[HSE06] RbNbB2O6 (Pmn2_1, No. 31): calculated minimum direct energy gap = 5.08 eV